beta-Ga2O3 (C2/m), Li on Ga's site, charge -1, spin 1/2, on the Ga site with 4 O at a mean 1.84 Å, about Cs symmetry, nucleus: Ga with 4 O at 1.83 to 1.86 Å, 4.27 Å from the atom with the most spin by DD-PBE0 on HSE06 geometries -> ⁶⁹Ga quadrupole coupling constant 15.8 MHz, spin density integrated over the atom's Voronoi cell 0.000 electrons
wurtzite gallium nitride, gallium vacancy complexed with a sulfur substitutional on nitrogen, charge -1, spin 1/2, about C1 symmetry, nucleus: Ga with 4 N at 1.94 to 1.95 Å, 4.73 Å from the atom with the most spin by HSE -> ⁶⁹Ga quadrupole coupling constant -2.07 MHz, ηQ 0.66, spin density integrated over the atom's Voronoi cell 0.003 electrons, Np↑ − Np↓ in the atom's PAW sphere 0.003 electrons, integrated d spin density inside the atomic PAW sphere 0.001 electrons